DFT results

[SevenNet-l3i5 (machine-learned potential)] Hf2Ti6C5 (space group R-3m, rhombohedral): formation enthalpy = -0.78 eV atom⁻¹